Computed values

Crystal & Space group & Case & Method & Remark & Result \\
\hline
In2(CN2)3 & R-3c, no. 167 & - & HSE06 hybrid DFT & - & computed smallest direct band-gap energy Eg,dir 3.38 eV; computed band gap with SOC 3.38 eV; ρ 3.73 g/cm³; ΔE vs. competing phases 77 meV atom⁻¹ \\
Zr2Co2Zn & Immm & - & r2SCAN meta-GGA & - & B0 141 GPa \\
aluminum telluride Al2Te3 & R-3c, no. 167 & - & r²SCAN+rVV10 & - & B0 61 GPa \\
Zr4Pd2O & Fd-3m & (111) surface & r²SCAN+rVV10 & - & surface energy σ 2.07 J m-2 \\
ordered Mg0.75Zn0.25Te & I-42m, no. 121 & - & r2SCAN meta-GGA & - & magnetic moment 0.00 Bohr magnetons per atom \\
zinc titanium nitride ZnTiN2 & Pna2_1, no. 33 & - & r2SCAN meta-GGA & - & magnetic moment 0.00 Bohr magnetons per atom \\
Sr2SiO4 & Pnma, no. 62 & - & r2SCAN meta-GGA & - & average volume per atom 16.0 A^3/atom \\
wurtzite-derived orthorhombic ZnSnN2 & Pna2_1, no. 33 & - & HSE06 hybrid DFT & - & computed smallest direct band-gap energy Eg,dir 1.41 eV; computed band gap with SOC 1.41 eV; ρ 6.55 g/cm³; ΔE vs. competing phases 26 meV atom⁻¹ \\
Be2SnGeP4 & I-4, no. 82 & - & DD-RSH-CAM with spin-orbit coupling & - & computed smallest vertical gap relative to the band gap Eg, both from DD-RSH-CAM 0.16 eV \\
lead aluminum oxide PbAl2O4 & Ama2, no. 40 & - & an optimally tuned hybrid with spin-orbit coupling & - & computed energy band gap 6.11 eV \\
Sc-Mg-Al compound ScMgAl2 & P4/mmm, no. 123 & species: N2 O2 & r2SCAN meta-GGA & - & negative of the reaction energy for N2 uptake 6.86 eV per molecule; first-step N2 uptake by mass 3.8 %; negative of the reaction energy for O2 uptake 11.89 eV per molecule; first-step O2 uptake by mass 13.0 % \\
β′-As2Te3 & P21/m & Zr on As's site & a hydrogen-like model (on r²SCAN+rVV10's band mass) & a hydrogen-like estimate & deepest defect level from the nearest band edge (HSE06) 0.00 eV; Zr donor level below the conduction band minimum (HSE06) 0.00 eV \\
Cu4SbP10 & R3m, no. 160 & - & r2SCAN meta-GGA & - & E_form -0.13 eV/atom \\
lead chromium tin telluride Pb4CrSn11Te16 & I4/mmm, no. 139 & - & r²SCAN+rVV10 & - & E_form -0.31 eV/atom \\
nickel germanide NiGe64 & R-3m, no. 166 & interstitial Mg & r2SCAN meta-GGA & - & voltage for inserting one magnesium atom -0.80 V; volume change on inserting one Mg atom 20.5 Å^3; net cell magnetic moment change ΔM for one added Mg atom 0.00 Bohr magnetons \\
NaAlTe2 & I-42d & - & HSE06 hybrid DFT & - & computed energy band gap 3.08 eV \\